Calculated properties

WTeO6 (P4/mmm)
functional: r2SCAN+SOC
volume per atom: 13.4 Å³/atom

InSi2VO8 (I-4m2)
functional: RPBE
electron effective mass m*: 2.20 m_0